Compound  Space group  Method  Volume [Å³ per atom]
NbNi₂Pd  I4/mmm, No. 139  r2SCAN+rVV10  13.1
Fe₂NiRhSbAs₇  P1, No. 1  DFT (r2SCAN)  16.7